Calculated properties

TPSS predicts that intermetallic LaPdAuSn2 (P4/nmm) (remark: doubtful: it includes the strain energy of another functional's geometry) has a formation energy of -0.75 eV/atom.

PBEsol+DMFT gives Fe3Co2Al3 (R3m) (at 6 GPa) a largest lasting moment of a d shell in the paramagnet of 2.225 μB and a largest instantaneous moment of a d shell of 2.543 μB.

optPBE-vdW gives beta-InSe (P63/mmc) a volume of 31.6 Å³/atom.

r²SCAN+D3(BJ) predicts that the europium ruthenium arsenide EuRuAs (P4/nmm) has a density of states within about 0.2 eV of the Fermi level of 0.778 states/eV per atom, a spin polarisation near the Fermi level of 40.77 %, a shear modulus (Hill average) of 52.19 GPa, a Young's modulus (Hill average) of 128.0 GPa, an elastic constant C11 of 179.9 GPa and an elastic constant C12 of 60.72 GPa.

HSE06+BSE gives LN-type ZnTiO3 a binding energy of the lowest direct exciton of 0.566 eV, an energy of the lowest bright exciton of 4.201 eV and a refractive index at 589 nm with excitons of 2.331.

HISS gives the nickel sulfide Ni4S (P-421c) a calculated band gap of 0.00 eV.

GAM predicts that BaMnSb2O8 (C2/m) (spins up-up-down) has a magnetic moment of 0.08 μB/atom.

HSE06+D3(BJ) predicts that C30H36Br2N2O4 (P-1) has a calculated band gap of 2.62 eV.

DFT-LDA gives the iridium germanide IrGe4 (P3121) (remark: doubtful: it includes the strain energy of another functional's geometry) a formation energy of -0.18 eV/atom.

optPBE-vdW predicts that intermetallic V3IrRh (I4mm) (remark: doubtful: it includes the strain energy of another functional's geometry) has an energy relative to the Cmmm order of 2.702 meV/atom.

DFT-LDA predicts that intermetallic Co2NiPd (P4/nmm) has a density of states within about 0.2 eV of the Fermi level of 1.052 states/eV per atom, a spin polarisation near the Fermi level of -68.47 %, a largest spin moment on one atom of 1.764 μB, a magnetocrystalline anisotropy per volume (positive for an easy axis) of -0.343 MJ/m³ and an orbital moment of the most magnetic element of 0.079 μB.

hybrid DFT (HSE06) gives the potassium cadmium chloride K4CdCl6 (R-3c) ((0001) in-plane biaxial strain of +3%) a strain normal to the (0001) plane of -1.627 %.